Q: What does TASK give for W2Se3I2Br2 (space group P1)?
A: The density of states within about 0.4 eV of the Fermi level is 0.429 states/eV per atom.

Task: estimate the r²SCAN result for YSc2Al2N5 (space group C2/m, no. 12) (+0.5% biaxial strain parallel to (001)).
Answer: hole mass (harmonic mean over directions) 0.480 m_e, energy relative to the unstrained cell 0.723 meV/atom and mean in-plane stress, positive in tension 2.411 GPa

Q: What does HSE06@PBE give for Lu2AlNbO7 (space group Cm, no. 8) (-0.8% biaxial strain parallel to (001))?
A: The calculated band gap is 6.33 eV.

Task: estimate the PET-OMat-S (machine-learned potential) result for GaAl5As6 (space group Pmm2).
Answer: volume 23.6 Å³ per atom

Task: estimate the PET-MAD-S 1.6+D3(BJ) (machine-learned potential) result for LiH2I (space group P21/m, no. 11) (-0.75% biaxial strain parallel to (001)).
Answer: energy relative to the unstrained cell 0.276 meV/atom and mean in-plane stress, positive in tension -0.318 GPa

Q: What does r2SCAN+rVV10 give for MnC18N5H16O4 (space group P-1, no. 2) (+4.5% axial strain along [001] at fixed cross-section)?
A: The net moment is 0.09 μB per atom.

Q: What does r²SCAN give for VWZn (space group P3m1) (+1% biaxial strain in the (11-20) plane)?
A: The density of states within about 0.2 eV of the Fermi level is 0.751 states/eV per atom, the mean Fermi velocity is 2.973 10⁵ m/s, the energy relative to the unstrained cell is 3.458 meV/atom and the mean in-plane stress, positive in tension is 3.600 GPa.

Q: What does HSE03 give for PdPbS (space group Pca21)?
A: The calculated band gap is 0.00 eV.